Computed values

Q: What does LDA give for rhombohedral LaAlO3 [R-3c]?
A: The harmonic mean of the directional hole effective masses is 1.610 mₑ.

Q: What does mBJ give for monoclinic ordered ZnSe₀.₂Te₀.₈ [Cm, monoclinic] (+3% [001] uniaxial strain, lateral dimensions fixed)?
A: The harmonic mean of the directional hole effective masses is 0.343 mₑ.

Q: What does HSE06+D3 give for C6H11NO2 [Pna21] (at 6 GPa) (remark: doubtful)?
A: The harmonic mean of the directional hole effective masses is 1.583 mₑ.

Task: estimate the r²SCAN result for monoclinic ordered Ti₀.₅Zr₀.₅O₂ [C2/m, monoclinic] (+3% [001] uniaxial strain, lateral dimensions fixed).
Answer: harmonic mean of the directional hole effective masses 2.386 mₑ, median optical transition energy E_med 7.182 eV, strain energy 9.708 meV/atom and uniaxial stress (tension positive) 7.747 GPa